First-principles data

TiFeGa2 (space group P4/mmm) by r2SCAN -> lightness (L*) 74, CIELAB a* 4, CIE b* 3, chroma C* 5
Pr2Mn3Sb4S12 (space group P-1) by r2SCAN -> electron band mass 0.64 m_e